Computed values

At the DFT (r2SCAN) level, Ga-site-doped GaP (F-43m) with 7.7×10²⁰ Sn atoms per cm³ (3.12% of that sublattice) (neutral dopants in a periodic supercell, undoped r2SCAN lattice parameters, without SOC) (remark: not checked against measurements) shows a band velocity at the Fermi surface normalized to the undoped band's (corrected for the dopant array's band folding) of 0.96, an unfolded spectral weight at the Fermi level of 87 %, a Sn-projected weight of the band at EF of 8.3 % and a contribution of the replaced host atom to the band at the Fermi surface before doping of 1.9 %.
At the DFT (r2SCAN) level, a K_Mo center in MoN in Pnma shows a QTAIM atomic charge q(K) of 0.61 e, a K magnetic moment of 0 Bohr magnetons, a relaxation volume ΔV_rel of 7.5 Å³, a nearest K–N separation of 2.32 Å and a nearest K–Mo separation of 2.79 Å.
According to DFT (r2SCAN), a Ga atom (bonded to 5 O; 3.70 Å from the defect) at an O vacancy with one H 4.4 Å away (charge +1; as H on metal; the missing O was bonded to 2 Ga and 1 Zn; the metals nearest to the vacant site are Ga at 1.8 Å, Ga at 2.0 Å, Zn at 2.7 Å, Zn at 2.9 Å and Zn at 3.2 Å) in amorphous InGaZnO4 (cooled at 3 K/ps) (remark: such values missed their lab check; a learned potential made the glass) has a C_Q(⁷¹Ga) of 17.9 MHz and a quadrupole asymmetry parameter η of 0.81.
At the DD-PBE0 on HSE06 geometries level, a Nb_Hf-Si_Hf pair in baddeleyite-type HfO2 (charge 0, spin 1/2, about C1 symmetry, nucleus: Si with 4 O at 1.64 to 1.72 Å, part of the defect, 3.81 Å from the atom with the most spin) (remark: the isotropic part lacks core polarization) shows a ²⁹Si isotropic hyperfine coupling constant of -0.97 MHz and an anisotropic part b of the silicon-29 hyperfine interaction (where A∥ = a + 2b) of -0.30 MHz.
At the DFT (r2SCAN) level, an O atom (of a hydroxyl; neighbours Ga at 1.89 Å (which has 5 O), Ga at 1.94 Å (4 O); H at 0.984 Å; 0.98 Å from the defect) at an O vacancy holding two H (charge +2; as one H on metal and a hydroxyl; the missing O was bonded to 3 Ga; nearest metals Ga at 2.0 Å, Ga at 2.1 Å, Ga at 2.3 Å, Ga at 2.8 Å and Ga at 3.1 Å) in amorphous In-Ga oxide (In:Ga = 1:2) (remark: such values missed their lab check; a learned potential made the glass) shows a nuclear quadrupole coupling constant C_Q of ¹⁷O of 7.32 MHz and a quadrupole asymmetry parameter η of 0.52.
At the LC-ωPBE-D3(BJ)/SMD//B3LYP-D4 level, Si-C bond oxidation of Si(OH)2F-CH2SiH3 (cluster model for SiC or SiCO) by aqueous H2O2/F⁻ (3 additional explicit water molecules, 1 M preassociated etchant, stepwise oxidation) (remark: this method missed its lab check) shows a Gibbs free energy of activation ΔG‡ at 25 °C for the greatest climb from the reactants or any previously reached minimum of 167.1 kJ/mol and a base-10 logarithm of the per-bond Eyring rate in s⁻¹ at 25 °C and a pre-associated etchant concentration of 1 mol L⁻¹ of -16.5.
At the hybrid DFT (HSE06) level, a Be_Al-Mg_Al pair in wurtzite AlN (charge -1, spin 1/2, about Cs symmetry, nucleus: Al with 4 N at 1.87 to 1.92 Å, 2.79 Å from the atom with the most spin) shows a net spin within the atom's Voronoi cell of -0.005 electrons, an integrated p spin density inside the atomic PAW sphere of -0.002 electrons and a d-projected spin magnetization within the atom's PAW sphere of -0.001 electrons.
According to DFT (r2SCAN), an O atom (bonded to 2 Ga and 1 Zn; 2.60 Å from the defect) at interstitial H (charge +1; as a hydroxyl; nearest metals Ga at 2.5 Å, In at 2.6 Å, In at 2.7 Å, Ga at 2.9 Å and Zn at 3.0 Å) in In-Ga-Zn oxide (amorphous, 1:1:2 metal atomic ratio) (remark: not checked against measurements; a learned potential made the glass; without the cell's charged background, about 0.2 eV higher per unit of positive charge; with the core hole its sign may differ) has an initial-state oxygen 1s core-electron binding energy minus its mean value in the film without defects of 0.26 eV and a defect-induced initial-state shift in the O 1s binding energy of the same atom of 0.00 eV.
At the harmonic transition-state theory on optB88-vdW//rev-vdW-DF2 level, adsorbed SiH3CH3 → adsorbed SiH2CH3 + adsorbed H on Co/Si-terminated CoSi(100) bearing 1.3 iPr-amd ligands per nm² (1.56 nm² cell, iPr-amd: N,N'-diisopropylacetamidinate) (remark: the same calculation in rev-vdW-DF2 missed its lab check on clean surfaces' barriers; it may split as it lands) shows a log10 k_fwd (s⁻¹) at 200 °C of 11.2, a log10 k_fwd (s⁻¹) at 300 °C of 11.6 and a log10 k_fwd (s⁻¹) at 400 °C of 11.8.
According to rev-vdW-DF2, Sn_Ni in FM Ni(100) (site depth 1.7 Å) has a vertical position of Sn above the clean surface's outermost atoms of -1.60 Å, an off-center displacement of Sn of 0.09 Å, a d_min(Sn–Ni) of 2.52 Å, an AIM atomic charge q_Sn of 0.62 e, a ΔM_slab of -3.0 Bohr magnetons and a maximum host-atom displacement of 0.19 Å.
According to ωB97M-V/SMD//B3LYP-D4, the aqueous cleavage of the Si-N bond of Si(NH2)(OH)2-NHSiH3 (a cluster model of silicon nitride) by HF with H3O⁺ (3 further explicit waters, etchant at 1 mol/L, its parts already together, associative path) (remark: this method missed its lab check; the change with temperature is unreliable; probably overstates the barrier, as another protonated group would leave first; rough, as its top isn't a saddle; ωB97M-V's Si-N barriers are far below those from measured etch rates) has a Gibbs free energy of activation ΔG‡ at 80 °C for the greatest climb from the reactants or any previously reached minimum of 26.5 kJ/mol and a base-10 logarithm of the per-bond Eyring rate in s⁻¹ at 80 °C and a pre-associated etchant concentration of 1 mol L⁻¹ of 8.9.
According to ωB97M-V/SMD//B3LYP-D4, HF2⁻ attack on Ge(GeH3)(SiH3)2–H (molecular model of SiGe) in water with rupture of the Ge–H bond (extra explicit H2O: 3, etchant: 1 mol/L, pathway: direct, no adduct) (remark: this method missed its lab check; ωB97M-V's barriers for Ge and SiGe are far above those from measured etch rates) has a Gibbs free energy of activation ΔG‡ at 25 °C for the greatest climb from the reactants or any previously reached minimum of 137.0 kJ/mol, a log10 of the per-bond transition state theory rate in s⁻¹ at 25 °C in 1 M etchant of -11.2 and a log k2 (Eyring, per bond, k2 in M⁻¹ s⁻¹, 25 °C, infinite dilution) of -11.2.
According to hybrid DFT (HSE06), F migration by the interstitial mechanism in zinc-blende ZnSe in F-43m (path: the lowest for long-range travel, charge -1) (remark: not checked against measurements) has an activation energy for migration of 1.20 eV, a migration volume (positive if pressure raises the barrier) of -1.3 Å³, a biaxial strain sensitivity of the activation energy for migration, (001) plane, tension positive, signed minimum over orientations of -37 meV/%, a biaxial strain sensitivity of the activation energy for migration, (001) plane, tension positive, signed maximum over orientations of 25 meV/%, a (∂Em/∂ε)_min over orientations, uniaxial stress along [110], tension positive of -62 meV/% and a highest change in migration barrier per unit tensile strain over all orientations, uniaxial stress along [110] of 24 meV/%.
At the r²SCAN+rVV10 on r²SCAN geometries level, (100) cleavage through a layer of substitutional Y on Cu sites in Cu in Fm-3m (Y areal density 3.92 nm⁻², i.e. 1 per 4 in-plane primitive cells, uncharged cell, interlayer spacing 1.79 Å at the cut) (remark: the same calculation in r2SCAN missed its lab check) shows a segregation energy per Y atom from the bulk to the relaxed fracture surface (negative for an embrittler) of -2.17 eV and a relative change in relaxed work of separation with respect to the pure crystal of -33.4 %.
According to DFT (PBEsol), the band of the bend of OH bonded to Hf (one mode per cell) at the reacting site after the step O-HfCl(OH)2* + H2O → O-Hf(OH)3* + HCl (earlier: HfCl4 binds at O-H and loses Cl as HCl, then H2O replaces the grafted group's Cl with OH, releasing HCl (twice)) on α-cristobalite SiO2(101) with 4.9 single silanols per nm² (1.6 nm² cell) (remark: not checked against measurements; the product may have lower forms; less sure, as it couples to atoms that were held; rough, from few k-points) has a sum of the two in-plane components of the infrared intensity per cell of 140 km/mol.
According to rev-vdW-DF2, cyclo[CCHCHCHCH] adsorbed on Pt(111) has a total net Bader charge summed over the adsorbate atoms of 0.02 e, a Δφ on adsorption at 1.29 nm² per adsorbate of -0.88 eV and a highest-frequency harmonic mode of the adsorbate of 3108 cm^-1.
At the r²SCAN on r²SCAN+rVV10 geometries level, an O atom (in C4H8O; bonded to C, and to Ti of the surface; accepting an H bond from O) of reacted butanal (turned into C4H9O2 (with OH from the slab, on Ti)) on hydroxylated anatase TiO2(001) slab with 4.7 terminally bound OH per nm² of surface (adsorbate coverage of 0.78 per nm²) (remark: the real surface's full reconstruction is left out; other products may be lower) shows an O Bader charge (ground state) of -1.15 e, a q_Bader(O) with the core hole (hole charge included) of -0.71 e and a Bader electrons gained by the adsorbate upon core-hole creation (overestimates the charge transfer) of 0.42.
According to HSE06 on r²SCAN+rVV10 geometries, tetragonal (P42/nmc) ZrO2 co-doped with 12.5 at.% La and 6.25 at.% Mo (cation basis) (zero stress, one Zr26La4Mo2O64 special quasirandom structure (SQS)) (remark: the same calculation in r2SCAN+rVV10 missed its lab check; the tetragonal cell is distorted, and is tetragonal only on average) has an energy relative to the polar o-phase (Pca2_1) of -35.5 meV per formula unit.
According to RPBE-D3//r²SCAN+rVV10, NH2 adsorbed on a diamond (111) slab with each outermost C capped by one H (molecularly adsorbed at 1.14 per nm²) (remark: not checked against measurements; at best metastable, as a reacted form is lower in r2SCAN+rVV10) has an adsorption energy (negative if bound) of -0.21 eV.
According to LDA on PBEsol geometries, random substitution of rhodium by chlorine in RhAl in Pm-3m (concentration 24% on the rhodium sublattice, 11.8 per 100 sites overall) (remark: the lattice partly rebuilt itself on relaxing; a cell changed shape, which a film might not allow; not fully relaxed) has a g(EF), electronic density of states per atom at the Fermi level of 0.26 states/(eV atom).
At the DFT (PBEsol) level, random substitution of aluminum by platinum in Al in Fm-3m (defect-to-lattice-site ratio 12.0:100) shows a typical Pt–Pt NN distance of 3.14 Å, a typical dNN(Pt→Al) of 2.64 Å and a typical Al–Al NN distance of 2.75 Å.
At the DFT (r2SCAN) level, a La_Ge center in argutite (GeO2) shows a net atomic charge of La from Bader analysis, defect charge state 0 of 2.17 e and a net atomic charge of La from Bader analysis, defect charge state -1 of 2.13 e.
At the DD-PBE0 on HSE06 geometries level, a C_Si-Hf_Si pair in beta-Si3N4 in P63/m (charge -3, spin 1/2, about C1 symmetry, nucleus: Hf with 5 N at 2.03 to 2.32 Å, part of the defect, 3.17 Å from the atom with the most spin) shows a net spin within the atom's Voronoi cell of 0.064 electrons.
According to DFT (r2SCAN), an H atom (neighbours In at 1.85 Å (which has 4 O), In at 2.12 Å (5 O), In at 2.25 Å (5 O); nearest O at 2.56 and 2.58 Å) at an O vacancy holding two H (charge 0; as two H on metals; the missing O was bonded to 3 In; nearest metals In at 2.0 Å, In at 2.1 Å, In at 2.2 Å, In at 3.3 Å and Zn at 3.3 Å) in amorphous In-Zn-O with In:Zn = 5:1 (remark: such values missed their lab check, which had only other elements; a learned potential made the glass) has a quadrupolar coupling C_Q(²H) of 0.052 MHz and a quadrupole asymmetry parameter η of 0.38.
At the hybrid DFT (HSE06) level, a N_i center in HfZrO4 in Pc (total magnetic moment 1 μB for q = +4 and 0 μB for q = +3, metastable configuration at q = +3) (remark: one charge is never the lowest (negative U); an unsure charge correction; such energies were too low in their lab check) shows a vertical emission energy for radiative electron capture at charge state +4 of 3.04 eV.
According to r²SCAN+rVV10 with PBEsol's Born charges and ε∞, perovskite BaTiO3:(La,K) with 1 La and 1 K on the Ba sublattice, 8 formula units (Cm symmetry, lowest in energy of the configurations tested, zero-stress cell, axes apc ≤ bpc ≤ cpc, single domain at constant strain and 0 K) (remark: this method missed its lab check; functionals disagree over twofold along one direction; the cell is polar, so this may be a frozen ferroelectric's response) has a lowest eigenvalue of ε(0) of 40.4, an intermediate principal static dielectric constant of 88.4 and a largest principal static dielectric constant of 97.8.
At the PBEsol ΔSCF on r²SCAN+rVV10 geometries level, a Cl atom (bonded to 3 Y of the surface) of reacted HfCl4 (split into Cl3Hf (on O and Y) and Cl (on Y)) on bare bixbyite Y2O3(111) (coverage 0.52 per nm²) (remark: not checked against measurements; other products may be lower) shows a Cl 2p3/2 core-electron binding energy shift (ΔCEBE) relative to Cl bound to Hf in an isolated HfCl4 molecule of -2.98 eV.
According to DFT (PBEsol), Co-doped rocksalt ZnO with 16.7% of the cation sites substituted (zero stress, one Zn40Co8O48 special quasirandom structure (SQS)) (remark: not checked against measurements) has a unit-cell edge length a of 4.251 Å.
According to rev-vdW-DF2, C2H5/Rh(111) precovered with hfac at a density of 1.3 nm⁻² (1.57 nm² cell, hfac: hexafluoroacetylacetonate) has a closest C(ads)–Rh(surf) contact of 2.10 Å, a maximum C–H bond distance in the adsorbate of 1.11 Å and a d_C–C of the adsorbed species of 1.51 Å.
At the level of a mean-field microkinetic model on RPBE//rev-vdW-DF2 (worse than guessing on published processes), thermal ALD of CuAl2 on Al/Cu-terminated θ-CuAl2(101) from Cu(P(CH3)3)(acac), then Al(CH3)3, then H2 (doses: 10 Pa for 2 s then 100 Pa for 10 s then 100 Pa for 10 s, with 5 s purges, acac: acetylacetonate) (remark: this model missed its lab check; growth from the precursor alone may be false; the precursor already loosens a ligand as it lands; the model has no sink for the precursor's carbon, so any that stays limits growth; saturation is unsure, as dense layers rebuild the surface; the cycles deposit an excess of the co-reactant's metal, with solid Al2O3 favoured; the co-reactant alone keeps depositing its own metal) shows a net per-cycle Al growth at 400 °C of 28 atoms/nm² and a net per-cycle Cu growth at 400 °C of 0.00 atoms/nm².
According to rev-vdW-DF2//r²SCAN+rVV10, the reaction SiH2Cl* → SiH2* + Cl* (decomposition of an adsorbed fragment; the group's Cl moves to a surface Si atom that is three or more bonds from its site, and its Si atom bonds to a surface Si atom that is two bonds from its site) at the two atoms of one dimer (Si-SiH2Cl and Ge-Cl) on clean Si(001)-(2×1) apart from the reaction site (surface supercell of 2.36 nm²) (remark: not checked against measurements; a state with two lone dangling bonds may have a lower, spin-polarized form; the reference surface relaxed to a lower form) has an energy change of the reaction of -0.26 eV.
According to TASK, a V_N carrying 2 extra H atoms near the Al2O3/GaN(0001) heterointerface (0.9 Å into the GaN from its (000-1) nitrogen-face interface with Al2O3 (interface 2)) (remark: one site in one model; shallow levels aren't counted; the passivant doesn't stay bonded at the defect; includes a wider rearrangement of the stack; the defect moves or rebonds away from this site) has a thermodynamically stable charge state for EF at the GaN valence band maximum of 5 e and a stable charge state at the CBM of GaN of -1 e.